{"formula": "MeCp-precovered Ru(0001) (1.9 ligands/nm²) with adsorbed O2", "case": "periodic surface cell of 1.59 square nanometres", "xc": "rev-vdW-DF2", "remark": "an adsorbed state may be short-lived", "net Bader charge on the adsorbate [e]": -0.92, "work function change on adsorption [eV]": 0.15, "highest harmonic wavenumber of the adsorbate [cm-1]": 574}
{"formula": "clean In-adatom InN(0001)-(2×2) surface", "case": "neutral Sn atom on In's site, 1.30 nm² simulation cell", "xc": "rev-vdW-DF2//r²SCAN+rVV10", "remark": "r2SCAN+rVV10 missed its lab check; its electronic state is in doubt; the polar slab has an unscreened field", "segregation energy from the fifth atomic layer to the top atomic layer (a threefold site) (negative if favourable) [eV]": 0.08}
{"formula": "monoclinic zirconium(IV) oxide", "sg": "P21/c, no. 14", "case": "Pd substituting for Zr, charge -1, spin 1/2, about C1 symmetry, nucleus: O with 3 Zr at 2.15 to 2.36 Å and 1 Pd at 2.19 Å, 2.19 Å from the atom with the most spin", "xc": "HSE", "principal ¹⁷O hyperfine value (smallest in size) [MHz]": -9.60, "principal ¹⁷O hyperfine value (middle in size) [MHz]": -9.72, "principal ¹⁷O hyperfine value (largest in size) [MHz]": -17.8, "core-polarization part of the isotropic ¹⁷O hyperfine coupling [MHz]": 1.59}
{"formula": "cubic Al3GaP4", "sg": "P-43m, no. 215", "case": "Nb substituting for Al, atomically ordered alloy", "xc": "HSE", "distance from the Nb atom to its nearest neighbour, P (charge +2) [Å]": 2.40, "displacement of the Nb atom from the lattice site (charge +2) [Å]": 0.02, "distance from the Nb atom to its nearest neighbour, P (charge +1) [Å]": 2.42, "displacement of the Nb atom from the lattice site (charge +1) [Å]": 0.02, "distance from the Nb atom to its nearest neighbour, P (charge 0) [Å]": 2.45, "displacement of the Nb atom from the lattice site (charge 0) [Å]": 0.01}
{"formula": "α-quartz SiO2", "sg": "P3221", "case": "C on Si's site next to a vacancy of O, net spin 1 μB at charge +1 and 0 μB at charge 0, in a metastable form at charge 0", "xc": "DD-r²SCAN + one-dimensional multiphonon theory with HSE06 coupling", "remark": "one charge is never the lowest (negative U); one vibration describes it poorly; other routes probably dominate; such values missed their lab check badly, and real capture can be far faster", "direct multiphonon capture cross-section at 300 K (hole capture at charge 0) [cm²]": 4.8e-18}
{"formula": "Ti_Ta substitutional defect in amorphous Ni50Ta50", "case": "averaged over sites", "xc": "PBEsol on r²SCAN geometries", "remark": "not checked against measurements; a learned potential made the glass; only 2 sites gave a value; sites were chosen for an easy hop of the host's atom", "binding energy to a neighbouring Ta vacancy (positive if they attract) [eV]": 0.08, "barrier to hop into a neighbouring Ta vacancy [eV]": 0.08}
{"formula": "reaction iPr-amd* → CH3CH(CH3)NC(CH3)NC(CH3)CH3* + H* on Al-terminated NiAl(100)", "case": "iPr-amd: N,N'-diisopropylacetamidinate", "xc": "r²SCAN+rVV10//rev-vdW-DF2", "remark": "the same calculation in rev-vdW-DF2 missed its lab check", "activation barrier from the adsorbed reactant [eV]": 0.64}
{"formula": "a single Sb adatom on bare InAs(110)", "xc": "transition-state theory on PBEsol with r²SCAN+rVV10's prefactor", "remark": "the same calculation in r2SCAN+rVV10 missed its lab check on barriers; the prefactor is assumed, and may be tenfold off", "rate per path of hopping in the easiest direction (25 °C) [s⁻¹]": 1.8e+08, "rate per path of hopping in the easiest direction (100 °C) [s⁻¹]": 1.2e+09, "rate per path of hopping in the easiest direction (250 °C) [s⁻¹]": 1.1e+10, "rate per path of hopping in the easiest direction (400 °C) [s⁻¹]": 3.9e+10}
{"formula": "MoO2Cl2 on pristine rutile-type GeO2(110)", "case": "adsorbed without dissociation, 0.93/nm²", "xc": "r²SCAN+rVV10", "net Bader charge on the adsorbate [e]": -0.04, "vacuum level shift on adsorption [eV]": -0.01}
{"formula": "monoclinic HfO2", "sg": "P21/c", "case": "N on O's site next to S on O's site, charge 0, spin 1/2, on the O site with 4 Hf at a mean 2.20 Å and the O site with 3 Hf at a mean 2.08 Å, about C1 symmetry, nucleus: Hf with 6 O at 2.04 to 2.27 Å and 1 S at 2.43 Å, 4.15 Å from the atom with the most spin", "xc": "HSE", "remark": "this charge is never the stable one; the isotropic part lacks core polarization", "principal ¹⁷⁷Hf hyperfine value (smallest in size) [MHz]": 13.9, "principal ¹⁷⁷Hf hyperfine value (middle in size) [MHz]": 14.1, "principal ¹⁷⁷Hf hyperfine value (largest in size) [MHz]": 19.2}
{"formula": "Si(OEt)4 adsorbed on bare wurtzite ZnO(10-10)", "case": "adsorbed without dissociation, 0.54/nm²", "xc": "r²SCAN+rVV10", "net Bader charge on the adsorbate [e]": 0.16, "vacuum level shift on adsorption [eV]": -0.51}
{"formula": "unpassivated diamond (100) 2×1 with symmetric dimers", "case": "C atom (in CH3; bonded to 3 H, and to C of the surface) of reacted SiMe3Cl (split into C2H6ClSi (on C) and CH3 (on C)), at a coverage of 0.99/nm²", "xc": "PBEsol ΔSCF on r²SCAN+rVV10 geometries", "remark": "its lab check passed, but had no case like this; other products may be lower", "core-level C 1s binding energy (from the vacuum level of the adsorbate-free surface, calibrated to one measured line) [eV]": 289.82, "core-level C 1s binding-energy shift (relative to the substrate's own line) [eV]": -1.25}
{"formula": "gas-phase dissociation CoCp(C2Me2) → Co(C2Me2) + Cp", "case": "C2Me2: 2-butyne", "xc": "ωB97M-V//ωB97X-D3(BJ)", "remark": "not checked against measurements; a ground state's spin is unsure", "bond dissociation energy at 0 K [eV]": 4.14}
{"formula": "otherwise unpassivated AlAs(110) surface", "case": "reaction In(CH3)2* → InCH3* + CH3* (decomposition of an adsorbed fragment; the group's CH3 moves to a surface Al atom that is three or more bonds from its site, and its In atom bonds to a surface As atom that is two bonds from its site) at two bonded surface atoms (Al-CH3 and As-In(CH3)2), 1.36 nm² simulation cell", "xc": "ωB97M-V//r²SCAN+rVV10", "remark": "r2SCAN+rVV10 missed its lab check on barriers", "activation barrier [eV]": 0.37, "reverse barrier [eV]": 0.15}
{"formula": "cassiterite (tin(IV) oxide)", "case": "Al substituting for Sn next to Al substituting for Sn, most favourable atomic arrangement for each defect charge", "xc": "HSE", "remark": "the supercell may bias an open shell's anisotropy; not checked against measurements", "lowest principal value of the elastic dipole (positive if it expands the crystal) (charge 0) [eV]": -24.1, "middle principal value of the elastic dipole (positive if it expands the crystal) (charge 0) [eV]": -15.6, "highest principal value of the elastic dipole (positive if it expands the crystal) (charge 0) [eV]": -14.9}
{"formula": "clean AlN(10-10) surface", "case": "ordered monolayer of the thiol C7H8S (R-SH → RS* + H*, R = benzyl, H* on a surface anion)", "xc": "optB88-vdW on rev-vdW-DF2 geometries", "remark": "not checked against measurements; a small difference, which magnifies errors", "reaction energy per added molecule (on going from 2.59 to 3.24 per nm², negative if favourable) [eV]": -3.0, "reaction energy per added molecule (on going from 3.24 to 4.32 per nm², negative if favourable) [eV]": -3.4}